When Pd2Cd5Au (Cmmm) is calculated with HSE, the formation energy from the elements is -0.3 eV/atom. We ran r2SCAN+D4 on BaSr$_3$H$_4$N$_4$ (No. 44) and found that its formation energy from the elements is -0.8 eV/atom.